Computed values

cesium molybdenum fluoride CsMoF$_{5}$ (#15); r²SCAN+U; electron mass (along a): 13 m_e; electron mass (along b): 14 m_e
hafnium molybdenum nitride HfMoN$_{2}$ (#62); r²SCAN; interband ε2 (3 eV): 14; interband ε2 (5 eV): 7.3
YNbGa intermetallic (#129); r²SCAN; electrons per atom (filled shells, Y 4d): 1.9; band centre from the Fermi level (filled shells, Y 4d): -1.68 eV; electrons per atom (filled shells, Nb 4d): 4.2; band centre from the Fermi level (filled shells, Nb 4d): -1.50 eV; electrons per atom (filled shells, Ga 4s): 1.1; band centre from the Fermi level (filled shells, Ga 4s): -6.41 eV
C$_{13}$H$_{20}$O$_{2}$ (#9); r²SCAN+rVV10; mean electron mass: 7.60 m_e
BaRhBi$_{3}$ intermetallic (#107); r²SCAN+rVV10; bulk modulus: 62 GPa
Ba6Pt2AuN (R3); r²SCAN; mean Bader basin volume (Ba): 35.0 Å³; mean Bader basin volume (Pt): 44.6 Å³; mean Bader basin volume (Au): 46.2 Å³; mean Bader basin volume (N): 21.7 Å³
Eu2Pt3Si5 (Ibam); r²SCAN; width of hyperbolic range: 0.00 eV; mean interband ε2 from 800 to 2500 nm: 41
Sr$_{3}$In$_{2}$Ga$_{4}$ intermetallic (#12); r²SCAN; shear modulus: 30.3 GPa; Young's modulus: 73.4 GPa; Poisson ratio: 0.21; density: 5.07 g/cm³; hydrostatic bulk modulus: 40.6 GPa; universal anisotropy index: 0.41
Ba3LaFe2O9 (P-3m1); r²SCAN+U; elastic constant (C11): 210 GPa; elastic constant (C12): 81.6 GPa; elastic constant (C13): 74.4 GPa; elastic constant (C33): 170 GPa; elastic constant (C44): 64.4 GPa; elastic constant (C14): 9.6 GPa
cubic cesium lead bromide (#221); HSE06; computed band gap: 2.13 eV
Fe$_{5}$Ni$_{7}$ intermetallic (#12); r²SCAN; elastic constant (C46): 2.0 GPa
potassium uranium titanium oxide KUTiO$_{5}$ (#15); r²SCAN+U shifted to the HSE06 gap; refractive index at 589 nm (at 8° from a): 1.91; refractive index at 589 nm (along b): 1.97; refractive index at 589 nm (nearly perpendicular to the ab plane): 1.98